Computed values

| formula | theory | remark | result |
|---|---|---|---|
| Pt2Ga3/gallium nitride (000-1) | r2SCAN | - | energy per unit interface area 1.46 J/m2 |
| Zr0.6Ti0.4O1.22N0.52–gallium nitride interface | r2SCAN | a learned potential made the glass | gate insulator density ρ_ins 4.832 g/cm³; gate dielectric optical permittivity ε_opt 5.868 |
| In0.3125Ga0.6875P/Al0.3125Ga0.6875As0.625P0.375 on GaAs(001) | HSE06 + SOC | - | conduction band offset of Al0.3125Ga0.6875As0.625P0.375 with respect to In0.3125Ga0.6875P 0.029 eV; valence band offset of In0.3125Ga0.6875P with respect to Al0.3125Ga0.6875As0.625P0.375 -0.123 eV; calculated bandgap of In0.3125Ga0.6875P 1.960 eV; calculated bandgap of Al0.3125Ga0.6875As0.625P0.375 1.866 eV |
| platinum silicide (100) on zirconium digermanide (010) | r2SCAN+rVV10 | - | work of separation per unit area 2.99 J/m2; d_min (film–substrate) 2.56 angstrom; work function difference (PtSi minus ZrGe2) 1.34 eV |
| I-42d AgAlTe2(110) on F-43m GaSb(110) | r2SCAN+rVV10 with dielectric-dependent hybrid r2SCAN band edges | not checked against measurements | valence band offset of AgAlTe2 with respect to GaSb -0.95 eV; conduction band offset of AgAlTe2 with respect to GaSb 0.76 eV |
| crystalline Ti3Au/hafnium oxide interface | r2SCAN with HSE06 band edges | a learned potential made the glass; doubtful | hole barrier height 4.377 eV |
| NbPtSi/AlGaN2(0001) | r2SCAN | - | energy per unit interface area 2.05 J/m2 |
| yttrium phosphate (100) on Ge4As2Te7(0001) | r2SCAN+rVV10 | - | work of separation per unit area 0.34 J/m2; d_min (film–substrate) 3.12 angstrom; potential step due to the interface dipole 0.07 eV |
| Ge2As2Te5(0001) on strontium yttrium oxide (001) | r2SCAN+rVV10 | - | work of separation per unit area 0.48 J/m2; d_min (film–substrate) 2.89 angstrom; potential step due to the interface dipole 0.22 eV |
| NiGa/diamond(111) | r2SCAN | - | energy per unit interface area 3.43 J/m2 |
| tungsten disilicide (001) on hexagonal cadmium selenide (11-20) | r2SCAN+rVV10 | this method failed a lab check: work of separation | work of separation per unit area 1.05 J/m2 |
| amorphous Sc2Ti2O7 on AlGaAs2 | r2SCAN with hybrid band edges | a learned potential made the glass; this method failed its lab check | conduction band offset (CBO, Sc2Ti2O7 relative to AlGaAs2) 0.323 eV; valence band offset (VBO, barrier for holes) 3.029 eV |